Computed values

Formula  Case  Functional  Remark  Result
bare α-Al2O3(1-102)  etch step *AlF2 + HF(g) → *AlF2-F + H (on 1 O), where F is shared with Al (HF splitting its H-F bond; once the site has reacted with 2 HF), 1.22 nm² cell  RPBE//r²SCAN+rVV10  not checked against measurements; a barrierless path may exist; a higher saddle may lie on the way; the saddle covers only a later part of the step  kinetic barrier from the starting point of the reaction pathway 0.06 eV; transition state energy E<sub>TS</sub> referenced to the free reactants -1.18 eV; overall barrier height (largest energy of any state relative to any preceding state) 0.13 eV
α-cristobalite SiO<sub>2</sub>(101) with 4.9 single Si-OH groups per nm²  reaction O-VCl3* + H2O + H2O → O-VCl2(OH)* + HCl + H2O (co-reactant's ligand exchange; following O-H* + VCl4 → O-VCl3* + HCl; the grafted V is bonded to one O and one OH of the surface), 1.63 nm² cell  HSE06-D3(BJ)//r²SCAN+rVV10  r2SCAN+rVV10 missed its lab check on barriers  energy barrier measured from the adsorbed state 0.94 eV; relative energy of the transition state (zero = separated reactants) -0.65 eV; energy barrier of the reverse surface reaction, from adsorbed products 0.03 eV; overall energy barrier including desorption (largest rise from any state to a later one) 1.65 eV
LaF<sub>3</sub>(0001) facet  ligand transfer F* + AlCl2(CH3) → Cl* + AlFCl(CH3), which hands Cl to a top La atom (originally bonded to 9 F), 1.33 nm² cell  rev-vdW-DF2//r²SCAN+rVV10  r2SCAN+rVV10 missed its lab check on barriers; a higher saddle may lie on the way; a lower path may exist; other bonds change too  energy barrier from the adsorbed state 0.86 eV; apparent activation barrier relative to the separated reactants -1.05 eV; transition-state energy relative to the adsorbed products 1.36 eV; overall barrier including desorption (largest rise from any state to a later one) 2.10 eV
otherwise clean Si(001)-2×1  reaction GeCl3* → GeCl2* + Cl* (decomposition of an adsorbed fragment; the group's Cl moves to a surface Si atom that is two bonds from its site, and its Ge atom bonds to a surface Si atom that is two bonds from its site) at the two atoms of one dimer (Si-GeCl3 and Si-Cl), 2.36 nm² cell  RPBE//r²SCAN+rVV10  r2SCAN+rVV10 missed its lab check on barriers; may be too high, as neighbouring dimers tilt alike at a saddle; the path was followed in a higher electronic state; the surface rearranged as it relaxed  E<sub>a</sub>, largest rise from a local minimum to a saddle point 0.23 eV; reverse activation energy 1.05 eV
Ge(100)-(2×1), with one Br on each dimer atom  etch step (*Ge)GeBr3 + HBr(g) → *GeH + GeBr4(g) (HBr breaking the last Ge-Ge back bond; once the site has reacted with 2 Br2), 1.28 nm² cell  HSE06-D3(BJ)//r²SCAN+rVV10 with a ωB97M-V cluster correction  r2SCAN+rVV10 missed its lab check on barriers; a barrierless path may exist; a higher saddle may lie on the way; includes the strain of a crowded layer; other bonds change too; the saddle covers only a later part of the step  kinetic barrier from the starting point of the reaction pathway 1.12 eV; transition state energy E<sub>TS</sub> referenced to the free reactants 0.07 eV
clean GaAs (110) facet  reaction Sb(CH3)3(g) → Sb(CH3)2* + CH3* (dissociative adsorption; Sb(CH3)2 goes to the As atom and CH3 to the Ga atom) at two bonded surface atoms (bare Ga and bare As), 1.35 nm² cell  RPBE//r²SCAN+rVV10  r2SCAN+rVV10 missed its lab check on barriers; a higher saddle may lie on the way  energy barrier measured from the adsorbed state 1.74 eV; relative energy of the transition state (zero = separated reactants) 1.60 eV; reverse activation energy 1.73 eV
amorphous Si3N4 with 4.3 NH2 and 4.3 NH per nm²  etch step (*N)SiF3 + HF(g) + NH3(g) → *NH + NH3(g) + SiF4(g) (HF breaking the last Si-N back bond, with NH3 as the proton's relay; once the site has reacted with 2 HF), at the Si that starts bonded to F at 1.58, F at 1.58, F at 1.58 and N at 1.67 Å, whose 1.67 Å bond breaks, 1.16 nm² cell  HSE06-D3(BJ)//r²SCAN+rVV10  r2SCAN+rVV10 missed its lab check on barriers; its edge-sharing tetrahedra may be unusually reactive; one patch of a glass that a learned potential made; one site of one small amorphous model; the surface is metastable, as it has a lower form  activation energy E<sub>a</sub> with respect to the adsorbed reactant state 0.72 eV; transition state energy E<sub>TS</sub> referenced to the free reactants -0.55 eV; reverse activation energy from an intermediate 0.46 eV; overall energy barrier (largest increase from any state to a subsequent one, including desorption) 1.30 eV
hydroxylated m-ZrO<sub>2</sub>(-111) (4.5 bridging OH nm⁻²)  reaction O-H* + Zr(OMe)4 → O-Zr(OMe)3* + MeOH (first ligand exchange), 1.33 nm² cell  r²SCAN+rVV10  this method missed its lab check on barriers  reaction barrier with respect to the adsorbed initial state 0.71 eV; transition state energy E<sub>TS</sub> referenced to the non-interacting reactants -3.39 eV; reverse energy barrier from the product state before desorption 0.10 eV; overall energy barrier including desorption (largest rise from any state to a subsequent one) 1.28 eV
uncovered InP(110) surface  reaction ZnEt2 → ZnEt* + Et* (dissociative adsorption), 1.47 nm² cell  rev-vdW-DF2//r²SCAN+rVV10  r2SCAN+rVV10 missed its lab check on barriers  energy barrier measured from the adsorbed state 0.25 eV; relative energy of the transition state (zero = separated reactants) -0.56 eV; reverse activation energy 0.67 eV; energetic span δE, max(E<sub>j</sub> − E<sub>i</sub>) with state j after state i 0.25 eV
fluorinated anatase TiO<sub>2</sub> (101) surface, F coverage 5.2 nm⁻² terminal and 5.2 nm⁻² bridging  etch step *TiF2 + HCl(g) → *TiF2-Cl + H (on 1 O) (HCl splitting its H-Cl bond), 1.16 nm² cell  rev-vdW-DF2//r²SCAN+rVV10  not checked against measurements  activation energy E<sub>a</sub> with respect to the adsorbed reactant state 1.31 eV; transition state energy E<sub>TS</sub> referenced to the free reactants 1.15 eV; reverse activation energy 0.10 eV; overall barrier height (largest energy of any state relative to any preceding state) 1.31 eV
hydroxylated monoclinic HfO2(-111), with 2.3 terminal OH and 2.3 bridging OH per nm²  reaction O-H* + SnCl4 → O-SnCl3* + HCl (first ligand exchange), 1.31 nm² cell  RPBE//r²SCAN+rVV10  r2SCAN+rVV10 missed its lab check on barriers; a lower path may exist  reaction barrier with respect to the adsorbed initial state 1.06 eV; transition state energy E<sub>TS</sub> referenced to the non-interacting reactants 1.14 eV; reverse activation barrier from an intermediate 1.10 eV; overall energy barrier including desorption (largest rise from any state to a subsequent one) 1.14 eV
Co(0001) surface, no adsorbates or surface termination groups  reaction OMe* + H* → MeOH (ligand's removal by adsorbed hydrogen; following MeOH → OMe* + H*), 0.84 nm² cell  r²SCAN+rVV10  not checked against measurements  reaction barrier referenced to the starting point of the path 1.63 eV; energy barrier of the reverse surface reaction, from adsorbed products 0.62 eV; overall energy barrier including desorption (largest rise from any state to a later one) 1.70 eV
clean AlSb (110) facet  reaction Sb(CH3)3(g) → Sb(CH3)2* + CH3* (dissociative adsorption; Sb(CH3)2 goes to the Sb atom and CH3 to the Al atom) at two bonded surface atoms (bare Al and bare Sb), 1.61 nm² cell  HSE06-D3(BJ)//r²SCAN+rVV10  r2SCAN+rVV10 missed its lab check on barriers; a higher saddle may lie on the way  energy barrier measured from the adsorbed state 1.84 eV; relative energy of the transition state (zero = separated reactants) 0.33 eV; reverse activation energy 2.37 eV
diamond(001)-2×1, otherwise covered with H  reaction H(g) + Cl* → HCl(g) (abstraction by a radical) at a surface C atom, a neighbouring C bears H, 1.01 nm² cell  ωB97M-V//r²SCAN+rVV10 with a CCSD(T) cluster correction  r2SCAN+rVV10 missed its lab check on barriers  energy barrier measured from the adsorbed state 0.29 eV; relative energy of the transition state (zero = separated reactants) 0.30 eV; energy barrier of the reverse surface reaction, from adsorbed products 1.00 eV; overall energy barrier including desorption (largest rise from any state to a later one) 0.30 eV
clean AlN(0001) slab with Al adatoms in 2×2 periodicity  reaction PH3(g) → PH2* + H* (dissociative adsorption; PH2 goes to the Al rest atom and H to the Al adatom) at an adatom and the nearest rest atom (bare Al and bare Al), 1.00 nm² cell  r²SCAN+rVV10  this method missed its lab check on barriers; a lower path may exist; one fragment hasn't reached its own site  reaction barrier with respect to the adsorbed initial state 0.67 eV; transition state energy E<sub>TS</sub> referenced to the non-interacting reactants -0.73 eV
hydrogen-terminated 4H-SiC(11-20) surface  reaction NH3(g) + H* → NH2* + H2(g) (exchange with a surface group; the two bonds swap partners) at a surface Si atom, 1.07 nm² cell  rev-vdW-DF2//r²SCAN+rVV10  not checked against measurements  reaction barrier with respect to the adsorbed initial state 2.24 eV; transition state energy E<sub>TS</sub> referenced to the non-interacting reactants 2.06 eV; reverse energy barrier from the product state before desorption 2.50 eV; overall energy barrier including desorption (largest rise from any state to a subsequent one) 2.24 eV
H-covered Ge(001)-2×1  reaction BH3(g) + H* → BH2* + H2(g) (exchange with a surface group; the two bonds swap partners) at a surface Sn atom next to Ge, 2.56 nm² cell  ωB97M-V//r²SCAN+rVV10 with a CCSD(T) cluster correction  not checked against measurements; no saddle was found  energy barrier measured from the adsorbed state 0.78 eV
Si<sub>0.5</sub>Ge<sub>0.5</sub>(100)(2×1) with two H per dimer (one on each atom)  etch step (*Ge)2(*SiH)Ge• + ClF3(g) → (*Ge)2(*SiH)GeF + ClF2(g) (the dangling bond taking F from ClF3), 1.22 nm² cell  r²SCAN+rVV10  this method missed its lab check on barriers; no saddle was found; one random arrangement of the alloy; semilocal DFT tends to lower or remove radicals' barriers  kinetic barrier from the starting point of the reaction pathway 0.00 eV
GaN(0001) with three OH and one H<sub>2</sub>O per four top-layer Ga atoms, one on each  etch step *Ga + *OH + HCl(g) + H2O(g) → *Ga-Cl + H2O(g) + H2O(g) (HCl turning OH into H2O, with H2O as the proton's relay), 1.05 nm² cell  rev-vdW-DF2//r²SCAN+rVV10  not checked against measurements; a barrierless path may exist; the polar slab has an unscreened field; the saddle may be that of another motion; the surface is metastable, as it has a lower form  forward activation barrier from an intermediate state 0.61 eV; apparent activation barrier relative to the separated reactants -0.90 eV; reverse activation energy from an intermediate 0.55 eV